Relaxed structures from a DFT study of randomly placed Ti atoms on Al sites in RuAl (Pm-3m); 6.1 per 100 lattice sites, or 12% of the Al sites

They can include metastable forms, forms that only their symmetry keeps from distorting, and reference structures, such as a clean host or a free molecule. Many lattices were held, and may come from another functional. Learned potentials proposed many of the starting structures, and made any amorphous part.

A periodic cell (93 Al, 106 Ru and 13 Ti atoms), relaxed in PBEsol with the lattice free:
212
Lattice="0.0005 -11.9501 5.9731 2.9868 -5.9779 -11.9514 14.9311 2.9876 2.9878" pbc="T T T"
Ti 4.478 -7.469 -10.457
Al 10.45 -4.49 -10.438
Ru 2.97 -8.976 -8.959
Ru 8.958 -5.98 -8.955
Ru 11.955 -5.982 -8.97
Ru 5.967 -8.968 -8.936
Ru 2.978 -5.98 -8.935
Ru 5.978 -5.967 -8.944
Ti 4.467 -13.432 -7.47
Al 4.457 -10.457 -7.465
Al 7.473 -10.45 -7.47
Al 4.461 -7.484 -7.469
Al 7.471 -7.475 -7.467
Al 10.477 -7.473 -7.473
Al 13.443 -7.473 -7.473
Al 4.461 -4.486 -7.462
Al 7.476 -4.484 -7.455
Al 10.479 -4.495 -7.471
Al 13.43 -4.488 -7.472
Al 16.429 -4.478 -7.477
Ru 5.963 -14.967 -5.971
Ru 2.992 -14.936 -5.975
Ru 2.973 -11.942 -5.961
Ru 5.973 -11.921 -5.978
Ru 8.962 -11.92 -5.971
Ru 11.955 -11.939 -5.964
Ru 2.981 -8.966 -5.979
Ru 5.972 -8.966 -5.98
Ru 8.962 -8.97 -5.974
Ru 11.951 -8.963 -5.974
Ru 14.934 -8.962 -5.978
Ru 2.986 -5.978 -5.979
Ru 5.953 -5.992 -5.994
Ru 8.977 -5.993 -5.992
Ru 11.95 -5.98 -5.973
Ru 14.938 -5.973 -5.986
Ru 2.99 -2.987 -5.972
Ru 5.961 -2.99 -5.983
Ru 8.973 -2.986 -5.983
Ru 11.947 -2.988 -5.969
Ru 14.924 -3.005 -5.967
Al 4.462 -16.456 -4.472
Al 7.476 -16.438 -4.463
Ti 7.454 -13.457 -4.483
Al 4.492 -13.435 -4.49
Al 10.439 -13.441 -4.483
Al 13.454 -13.448 -4.489
Al 7.46 -10.453 -4.467
Al 4.471 -10.444 -4.476
Al 10.464 -10.444 -4.473
Al 13.447 -10.441 -4.49
Al 16.42 -10.442 -4.478
Al 4.47 -7.481 -4.481
Al 7.459 -7.463 -4.495
Al 10.462 -7.471 -4.489
Al 13.451 -7.46 -4.489
Al 16.409 -7.475 -4.475
Al 1.492 -4.483 -4.478
Al 4.476 -4.49 -4.48
Ti 7.457 -4.532 -4.496
Al 10.454 -4.497 -4.485
Al 13.443 -4.506 -4.481
Al 16.416 -4.491 -4.474
Al 10.453 -1.503 -4.475
Al 13.455 -1.51 -4.478
Al 16.413 -1.483 -4.475
Ru 5.958 -14.959 -2.98
Ru 14.922 -14.953 -3.002
Ru 3.001 -14.93 -2.987
Ru 8.972 -14.943 -2.971
Ru 11.949 -14.934 -2.997
Ru 2.985 -11.955 -2.996
Ru 8.964 -11.951 -2.992
Ru 11.962 -11.963 -3.005
Ru 5.962 -11.938 -2.98
Ru 14.918 -11.934 -3
Ru 2.977 -8.962 -2.985
Ru 5.976 -8.96 -2.985
Ru 8.952 -8.952 -3.006
Ru 11.963 -8.951 -2.998
Ru 14.931 -8.966 -2.98
Ru 2.987 -5.979 -2.985
Ru 5.958 -5.994 -2.974
Ru 8.977 -5.996 -2.973
Ru 11.941 -5.982 -2.984
Ru 14.933 -5.977 -2.987
Ru 2.99 -2.989 -2.987
Ru 5.967 -2.99 -2.978
Ru 8.957 -3.007 -2.994
Ru 11.957 -3.005 -3.001
Ru 14.93 -2.992 -2.99
Al 13.451 -13.454 -1.5
Ti 16.409 -13.452 -1.485
Al 4.483 -13.442 -1.503
Al 7.461 -13.446 -1.499
Al 10.471 -13.43 -1.501
Al 1.48 -10.469 -1.501
Al 7.486 -10.455 -1.503
Al 13.43 -10.456 -1.495
Al 16.418 -10.471 -1.487
Al 4.463 -10.448 -1.509
Ti 10.476 -10.439 -1.502
Al 1.478 -7.468 -1.51
Al 4.473 -7.476 -1.493
Al 7.474 -7.478 -1.499
Al 10.462 -7.488 -1.479
Al 13.446 -7.46 -1.494
Al 16.414 -7.459 -1.49
Al 1.478 -4.484 -1.513
Al 4.476 -4.493 -1.494
Al 7.473 -4.49 -1.508
Al 10.461 -4.486 -1.484
Al 13.442 -4.491 -1.498
Al 16.422 -4.48 -1.494
Al 1.489 -1.499 -1.502
Al 4.481 -1.487 -1.481
Al 7.479 -1.484 -1.505
Ti 10.466 -1.521 -1.487
Al 13.44 -1.501 -1.497
Ru 2.997 -11.965 -0.017
Ru 8.966 -11.952 -0.003
Ru 11.963 -11.973 0.011
Ru 5.957 -11.933 -0.019
Ru 14.915 -11.939 0.008
Ru 2.973 -8.968 -0.024
Ru 5.982 -8.977 -0.015
Ru 8.948 -8.951 0.018
Ru 11.965 -8.953 0.009
Ru 14.931 -8.966 -0.008
Ru 2.968 -5.977 -0.007
Ru 5.98 -5.974 -0.017
Ru 8.953 -5.977 -0.003
Ru 11.95 -5.976 -0.007
Ru 14.933 -5.974 -0.003
Ru 2.984 -2.988 -0.033
Ru 5.991 -2.975 -0.02
Ru 8.944 -3 0.007
Ru 11.962 -3.002 0.006
Ru 14.927 -2.99 -0.007
Ru 2.988 0.018 -0.006
Ru 5.978 0.003 0.004
Ru 8.953 0 0.006
Ru 11.958 -0.006 0.008
Ru 14.922 0.004 -0.005
Al 1.491 -13.437 1.489
Al 4.484 -13.447 1.495
Ti 7.448 -13.425 1.495
Ti 1.48 -10.475 1.489
Al 4.466 -10.463 1.477
Al 7.46 -10.465 1.477
Al 10.471 -10.456 1.478
Al 13.438 -10.454 1.487
Al 16.423 -10.461 1.491
Al 1.495 -7.485 1.506
Ti 4.481 -7.496 1.478
Al 7.444 -7.452 1.498
Al 10.461 -7.455 1.488
Al 13.452 -7.452 1.485
Al 1.492 -4.46 1.484
Al 7.457 -4.484 1.495
Al 10.463 -4.483 1.485
Al 13.442 -4.481 1.491
Ti 4.483 -4.436 1.474
Al 4.471 -1.494 1.497
Al 7.465 -1.493 1.505
Al 10.451 -1.501 1.487
Al 13.442 -1.507 1.495
Al 10.453 1.481 1.494
Al 13.433 1.482 1.506
Ru 2.997 -11.961 2.997
Ru 11.958 -11.954 2.973
Ru 5.963 -11.933 2.994
Ru 8.973 -11.932 2.984
Ru 14.926 -11.948 2.988
Ru 2.996 -8.978 3.004
Ru 5.978 -8.987 2.987
Ru 8.956 -8.961 2.953
Ru 14.915 -8.977 2.971
Ru 11.96 -8.947 2.971
Ru 2.983 -5.959 2.982
Ru 5.966 -5.956 2.991
Ru 8.966 -5.961 2.974
Ru 11.948 -5.977 2.986
Ru 14.925 -5.965 2.981
Ru 5.987 -2.979 3.003
Ru 8.962 -2.99 2.98
Ru 11.944 -2.989 2.978
Ru 14.94 -2.993 2.995
Ru 11.943 -0.001 2.984
Ru 14.922 -0.009 2.977
Al 1.476 -10.461 4.465
Al 4.484 -10.457 4.488
Al 7.489 -10.458 4.484
Al 13.431 -10.456 4.478
Ti 10.473 -10.416 4.496
Al 4.487 -7.462 4.493
Ti 7.485 -7.466 4.49
Al 10.444 -7.469 4.477
Al 13.442 -7.468 4.47
Al 7.488 -4.474 4.481
Al 10.46 -4.474 4.476
Al 13.426 -4.476 4.476
Al 13.424 -1.495 4.466
Ru 5.979 -8.986 5.976
Ru 8.956 -8.958 6.002
Ru 11.961 -8.95 5.984
Ru 14.907 -8.976 5.988
Ru 11.947 -5.975 5.972
Ru 14.904 -5.974 5.978
Ru 14.922 -2.974 5.958
Al 13.426 -7.453 7.483
Ru 14.928 -8.958 8.935

A periodic cell (93 Al, 106 Ru and 13 Ti atoms), relaxed in PBEsol with the lattice free:
212
Lattice="-2.9893 5.9749 -11.9421 2.9911 -11.9523 -5.9728 -14.9416 -2.9846 0.0002" pbc="T T T"
Al -13.466 -7.468 -16.395
Al -10.473 -7.467 -16.414
Al -7.471 -7.468 -16.388
Al -4.456 -7.468 -16.407
Al -7.467 -4.5 -16.439
Al -4.462 -4.479 -16.439
Al -1.48 -4.499 -16.423
Ru -8.945 -3.001 -14.951
Ru -11.94 -8.976 -14.935
Ru -8.992 -8.96 -14.925
Ru -14.967 -5.956 -14.937
Ru -11.945 -5.956 -14.936
Ru -8.979 -5.959 -14.936
Ru -5.955 -5.961 -14.939
Ru -2.983 -5.97 -14.924
Ru -0.009 -5.992 -14.932
Ru -14.948 -2.98 -14.925
Ru -11.972 -2.998 -14.943
Ru -5.981 -2.998 -14.938
Ru -2.971 -2.999 -14.931
Al -13.452 -10.458 -13.444
Al -10.459 -10.469 -13.437
Ti -13.458 -7.458 -13.44
Al -10.469 -7.456 -13.424
Ti -7.463 -7.46 -13.432
Al -4.475 -7.459 -13.422
Al -1.495 -7.477 -13.431
Al -13.464 -4.483 -13.445
Al -10.461 -4.456 -13.443
Al -7.466 -4.495 -13.442
Al -4.473 -4.472 -13.432
Al -1.478 -4.49 -13.43
Al -16.433 -1.488 -13.429
Al -13.451 -1.493 -13.444
Ti -10.465 -1.512 -13.444
Al -7.464 -1.496 -13.441
Ti -4.47 -1.508 -13.396
Al -1.501 -1.486 -13.427
Ti -7.471 1.498 -13.429
Al -4.478 1.48 -13.42
Ru -11.949 -8.985 -11.946
Ru -8.966 -8.988 -11.944
Ru -5.97 -8.976 -11.93
Ru -2.986 -8.97 -11.935
Ru 0.002 -8.964 -11.94
Ru -14.954 -5.959 -11.929
Ru -5.965 -5.957 -11.931
Ru -2.982 -5.967 -11.94
Ru -0.002 -5.986 -11.937
Ru -11.952 -5.938 -11.938
Ru -8.972 -5.94 -11.938
Ru -14.942 -2.984 -11.941
Ru -11.968 -2.997 -11.933
Ru -8.952 -3.001 -11.932
Ru -5.991 -3.005 -11.929
Ru -2.967 -3.005 -11.925
Ru -14.945 -0.009 -11.933
Ru -11.968 -0.021 -11.926
Ru -8.951 -0.019 -11.925
Ru -5.98 0.002 -11.912
Ru -2.976 0.01 -11.924
Ru -17.923 2.985 -11.938
Ru -14.958 3.001 -11.929
Ru -11.953 3.012 -11.94
Ru -8.965 3.015 -11.939
Ru -5.966 2.991 -11.938
Ru -2.984 2.978 -11.941
Al -13.437 -10.458 -10.459
Al -13.44 -7.465 -10.459
Ti -10.474 -7.453 -10.453
Al -7.485 -7.458 -10.471
Al -4.474 -7.455 -10.461
Al -1.492 -7.467 -10.455
Al -13.451 1.494 -10.466
Al -10.466 -10.464 -10.441
Al -7.47 -10.47 -10.442
Al -4.477 -10.461 -10.446
Al -13.468 -4.472 -10.433
Al -10.461 -4.467 -10.424
Al -7.467 -4.485 -10.421
Al -4.472 -4.478 -10.431
Al -1.483 -4.492 -10.431
Al -16.432 -1.49 -10.427
Al -13.459 -1.509 -10.434
Al -10.458 -1.507 -10.439
Al -7.464 -1.511 -10.434
Al -4.473 -1.506 -10.442
Al -1.497 -1.486 -10.431
Al -16.443 1.492 -10.45
Ti -10.462 1.493 -10.439
Al -7.468 1.506 -10.448
Al -4.473 1.499 -10.434
Al -4.475 4.47 -10.44
Ru -8.982 -11.964 -8.975
Ru -5.979 -11.966 -8.973
Ru -11.951 -11.949 -8.957
Ru -11.961 -8.969 -8.953
Ru -8.97 -8.957 -8.964
Ru -2.982 -8.958 -8.967
Ru 0.02 -8.952 -8.968
Ru -5.986 -8.949 -8.977
Ru -14.937 -5.978 -8.96
Ru -5.981 -5.986 -8.958
Ru -2.984 -5.984 -8.955
Ru 0.013 -5.982 -8.96
Ru -11.956 -2.986 -8.95
Ru -14.936 0.01 -8.961
Ru -11.964 -0.009 -8.954
Ru -8.953 -0.007 -8.953
Ru -5.975 0.001 -8.958
Ru -8.94 2.994 -8.958
Ru -5.98 2.985 -8.951
Ru -2.986 2.989 -8.954
Ru -11.967 -5.957 -8.947
Ru -8.959 -5.971 -8.946
Ru -14.947 -2.984 -8.948
Ru -8.965 -2.986 -8.95
Ru -5.972 -2.983 -8.948
Ru -2.985 -2.984 -8.949
Ru -2.993 -0.002 -8.947
Al -10.468 -13.446 -7.465
Al -13.438 -10.458 -7.465
Al -10.463 -10.463 -7.46
Ti -7.517 -10.461 -7.459
Ti -4.492 -10.465 -7.47
Ti -1.44 -10.455 -7.469
Al 1.52 -10.467 -7.466
Al -13.438 -7.459 -7.47
Al -10.47 -7.46 -7.472
Al -7.471 -7.471 -7.458
Al -4.483 -7.467 -7.472
Al -1.49 -7.474 -7.466
Al -13.459 -4.471 -7.457
Al -10.46 -4.475 -7.457
Al -7.47 -4.484 -7.461
Al -4.487 -4.484 -7.48
Al -1.483 -4.491 -7.48
Al -13.458 -1.493 -7.459
Al -10.46 -1.496 -7.457
Al -7.468 -1.497 -7.46
Al -4.481 -1.491 -7.456
Al -1.486 -1.498 -7.47
Al -10.454 1.496 -7.482
Al -7.47 1.499 -7.465
Al -4.481 1.502 -7.466
Al -1.486 1.507 -7.472
Ru -11.958 -11.95 -5.968
Ru -8.986 -11.968 -5.957
Ru -5.983 -11.968 -5.964
Ru -2.975 -11.97 -5.966
Ru 0.021 -11.967 -5.968
Ru -11.953 -8.959 -5.98
Ru -2.996 -8.967 -5.976
Ru 0.037 -8.962 -5.972
Ru -8.986 -8.945 -5.963
Ru -5.974 -8.95 -5.962
Ru -11.955 -5.968 -5.975
Ru -8.968 -5.98 -5.97
Ru -5.973 -5.977 -5.968
Ru -2.999 -5.964 -5.983
Ru 0.014 -5.967 -5.992
Ru -14.952 -2.986 -5.974
Ru -11.961 -2.985 -5.974
Ru -8.967 -2.985 -5.973
Ru -5.979 -2.995 -5.982
Ru -2.972 -3.004 -5.987
Ru 0.001 -2.993 -5.978
Ru -14.942 0.01 -5.978
Ru -11.955 0.01 -5.976
Ru -8.964 0.011 -5.975
Ru -5.981 0.016 -5.982
Ru -2.969 0.014 -5.984
Al -10.476 -10.458 -4.487
Al -7.478 -10.45 -4.504
Al -13.446 -7.464 -4.496
Al -10.48 -7.461 -4.481
Al -7.48 -7.473 -4.478
Al -4.469 -7.461 -4.479
Ti -1.474 -7.465 -4.509
Al 1.497 -7.449 -4.484
Al -13.453 -4.486 -4.488
Al -10.469 -4.467 -4.482
Al -7.476 -4.478 -4.496
Al -4.481 -4.46 -4.482
Al -1.48 -4.49 -4.494
Al -13.472 -1.492 -4.501
Al -10.47 -1.496 -4.5
Al -7.464 -1.492 -4.508
Ti -4.463 -1.499 -4.503
Al -1.48 -1.505 -4.496
Al -4.472 1.488 -4.475
Al -1.482 1.507 -4.488
Ru -11.966 -5.983 -2.996
Ru -8.966 -5.971 -3.009
Ru -5.974 -5.972 -3.006
Ru -2.981 -5.971 -2.998
Ru 0.007 -5.968 -2.984
Ru -14.941 -2.992 -2.992
Ru -11.975 -2.971 -3.005
Ru -8.95 -2.974 -2.993
Ru -6 -2.987 -2.985
Ru -2.955 -2.995 -2.989
Ru 0 -2.998 -2.986
Ru -5.98 -0.005 -2.992
Ru -2.949 -0.007 -2.997
Al -13.443 -4.48 -1.491
Ti -10.474 -4.475 -1.503
Al -7.478 -4.497 -1.475
Al -10.477 -1.493 -1.501
Al -7.473 -1.483 -1.494
Al -4.463 -1.493 -1.512
Al -1.475 -1.498 -1.488

A periodic cell (93 Al, 106 Ru and 13 Ti atoms), relaxed in PBEsol with the lattice free:
212
Lattice="0.0002 -5.9802 11.9372 -8.9632 8.9705 5.9687 -11.9528 -8.9719 -2.9852" pbc="T T T"
Al -13.435 -7.45 -1.481
Al -10.436 -7.473 -1.512
Ru -11.931 -8.961 -0.01
Ru -14.955 -5.973 0.004
Ru -11.913 -5.972 -0.004
Ru -8.98 -5.973 0.005
Ru -8.984 -3.006 0.011
Ru -5.974 -2.992 0.011
Ru -0.011 -0.005 0.015
Al -10.451 -7.48 1.511
Ti -13.408 -7.434 1.499
Al -16.445 -4.48 1.498
Al -13.441 -4.476 1.488
Al -10.462 -4.478 1.519
Al -7.492 -4.497 1.495
Al -4.475 -4.5 1.491
Al -13.438 -1.498 1.488
Al -10.455 -1.488 1.508
Al -7.49 -1.493 1.482
Al -4.484 -1.496 1.49
Al -1.482 -1.506 1.507
Al -4.492 1.509 1.499
Ru -11.938 -8.967 3
Ru -8.969 -8.978 2.982
Ru -14.94 -5.966 2.996
Ru -11.937 -5.962 3.006
Ru -8.972 -5.985 2.985
Ru -5.983 -5.983 2.973
Ru -17.924 -2.988 2.981
Ru -14.936 -2.993 2.984
Ru -11.956 -2.989 2.989
Ru -8.963 -2.985 2.983
Ru -5.996 -3.006 2.96
Ru -2.991 -3.005 2.973
Ru -17.923 -0.026 2.987
Ru -14.933 -0.012 2.977
Ru -11.958 0.007 2.987
Ru -8.961 0.006 2.982
Ru -5.991 -0.002 2.971
Ru -2.988 0.006 2.983
Ru -8.953 2.977 2.999
Ru -5.995 3.013 2.969
Al -13.444 -10.455 4.47
Al -10.448 -10.469 4.485
Al -13.441 -7.465 4.484
Al -10.445 -7.472 4.492
Al -7.478 -7.486 4.468
Al -16.437 -4.469 4.488
Al -13.439 -4.471 4.492
Al -10.444 -4.471 4.487
Al -7.483 -4.492 4.465
Al -4.504 -4.483 4.471
Al -19.417 -1.509 4.469
Al -16.425 -1.501 4.486
Al -13.443 -1.501 4.477
Al -10.456 -1.491 4.474
Al -7.482 -1.492 4.466
Ti -4.52 -1.532 4.475
Ti -1.449 -1.518 4.467
Ti -16.434 1.482 4.482
Al -13.465 1.48 4.488
Al -10.452 1.482 4.485
Al -7.467 1.49 4.487
Ti -4.527 1.522 4.486
Ti -13.448 4.444 4.489
Al -10.46 4.476 4.475
Al -7.464 4.486 4.487
Ru -11.969 -11.953 5.952
Ru -14.943 -8.969 5.959
Ru -11.96 -8.968 5.962
Ru -8.962 -8.974 5.97
Ru -14.942 -5.977 5.959
Ru -11.951 -5.972 5.967
Ru -8.959 -5.975 5.972
Ru -5.987 -5.991 5.963
Ru -17.924 -2.984 5.968
Ru -14.937 -2.987 5.971
Ru -11.95 -2.983 5.971
Ru -8.961 -2.984 5.972
Ru -6.015 -2.993 5.972
Ru -2.977 -2.992 5.966
Ru -17.942 -0.014 5.978
Ru -14.929 -0.017 5.986
Ru -11.954 -0.004 5.969
Ru -8.96 -0.006 5.972
Ru -5.989 -0.006 5.985
Ru -2.993 0.004 5.972
Ru -14.941 2.978 5.997
Ru -11.937 2.968 5.979
Ru -8.962 2.985 5.963
Ru -5.99 3.004 5.992
Ru -11.937 5.976 5.98
Ru -8.968 5.979 5.964
Al -10.471 -10.472 7.431
Al -16.445 -7.466 7.446
Al -13.446 -7.47 7.448
Al -10.456 -7.465 7.44
Al -13.444 -10.452 7.469
Al -7.484 -7.48 7.456
Al -4.475 -7.462 7.458
Al -16.436 -4.485 7.458
Al -13.447 -4.49 7.459
Al -10.467 -4.473 7.454
Al -7.482 -4.485 7.461
Ti -4.493 -4.481 7.46
Al -1.488 -4.488 7.455
Al -19.421 -1.512 7.469
Al -16.436 -1.505 7.468
Al -13.435 -1.506 7.474
Al -10.456 -1.495 7.468
Al -7.487 -1.5 7.48
Al -4.488 -1.51 7.467
Al -16.45 1.482 7.463
Al -13.436 1.487 7.474
Al -10.443 1.482 7.473
Al -7.482 1.497 7.478
Al -4.49 1.505 7.469
Al -10.44 4.465 7.463
Al -7.469 4.489 7.46
Ru -8.96 -11.933 8.949
Ru -14.952 -8.952 8.934
Ru -11.939 -8.954 8.938
Ru -8.979 -8.99 8.932
Ru -5.966 -8.97 8.94
Ru -14.941 -5.988 8.949
Ru -11.953 -5.985 8.947
Ru -8.982 -5.968 8.936
Ru -5.994 -5.986 8.949
Ru -14.939 -2.998 8.948
Ru -14.939 -0.004 8.941
Ru -5.973 -0.003 8.948
Ru -5.971 2.998 8.946
Ru -8.943 5.964 8.939
Ru -11.947 -11.954 8.955
Ru -17.928 -5.98 8.954
Ru -2.966 -5.958 8.964
Ru -20.898 -3.011 8.974
Ru -17.924 -2.995 8.957
Ru -11.954 -2.997 8.955
Ru -8.967 -2.998 8.961
Ru -5.988 -2.986 8.962
Ru -2.975 -2.98 8.958
Ru -11.95 -0.006 8.96
Ru -8.963 -0.007 8.964
Ru -11.949 2.989 8.96
Ru -8.959 2.991 8.961
Ti -13.446 -10.435 10.442
Al -10.463 -10.447 10.437
Al -16.434 -7.484 10.433
Al -13.446 -7.479 10.445
Al -10.453 -7.47 10.444
Al -16.426 -4.489 10.435
Al -13.458 -4.499 10.435
Al -10.466 -4.492 10.439
Al -7.471 -4.499 10.443
Al -4.495 -4.479 10.441
Al -16.424 -1.49 10.438
Al -13.459 -1.505 10.43
Al -10.459 -1.507 10.443
Al -7.467 -1.493 10.443
Al -4.487 -1.49 10.445
Al -13.461 1.495 10.423
Al -10.448 1.491 10.433
Al -7.456 1.504 10.432
Al -10.444 4.488 10.434
Al -7.452 4.492 10.435
Al -7.458 -10.464 10.453
Ti -7.521 -7.484 10.452
Ti -4.455 -7.442 10.457
Al -19.401 -4.494 10.459
Al -1.474 -4.474 10.454
Ru -14.952 -8.963 11.949
Ru -11.935 -8.957 11.948
Ru -17.918 -5.996 11.928
Ru -14.947 -5.988 11.937
Ru -11.951 -5.984 11.936
Ru -8.98 -5.966 11.947
Ru -5.979 -5.973 11.944
Ru -17.91 -2.986 11.925
Ru -14.937 -2.996 11.94
Ru -11.969 -3.008 11.92
Ru -8.956 -3.005 11.919
Ru -5.981 -2.988 11.936
Ru -2.995 -2.997 11.932
Ru -14.926 0.003 11.942
Ru -11.959 0 11.925
Ru -8.957 0.004 11.92
Ru -5.98 0.006 11.934
Ru -11.955 2.997 11.906
Ru -8.948 3.004 11.922
Ru -2.967 -5.958 11.958
Al -16.436 -7.479 13.435
Ti -19.407 -4.485 13.424
Al -16.444 -4.497 13.426
Al -13.448 -4.504 13.414
Al -10.458 -4.488 13.426
Al -7.477 -4.474 13.426
Al -16.432 -1.495 13.409
Al -13.434 -1.507 13.418
Ti -10.448 -1.539 13.416
Al -7.484 -1.485 13.417
Al -4.484 -1.481 13.414
Ti -10.453 1.518 13.405
Al -7.47 1.493 13.422
Ru -14.939 -2.996 14.892
Ru -11.957 -3.026 14.92
Ru -11.95 -0.003 14.916
Ru -8.963 0.001 14.925
Ru -5.977 0.002 14.923
Ru -8.962 2.988 14.921
Al -10.452 1.49 16.421
Al -7.469 1.495 16.42
